First-principles data

We ran PET-OMat-S+D3(BJ) (machine-learned potential) on CsRbK2I4 in P2/m and found that its formation energy is -1.8 eV/atom.
We ran PBEsol on BaPtO3 in Cmcm and found that its theoretical smallest direct gap is 0.617 eV.
When Pb2CdSnS4 in R-3m is calculated with B3LYP, the theoretical band gap is 1.3 eV.
We ran r²SCAN on TiW2Co in Imm2 and found that its density is 13.39 g/cm³, its mean distance to the nearest neighbour is 2.626 Å, its lattice constant a is 3.163 Å, its lattice constant b is 4.374 Å, its lattice constant c is 8.508 Å and its mean distance from the W site to its first shell of neighbours is 2.784 Å.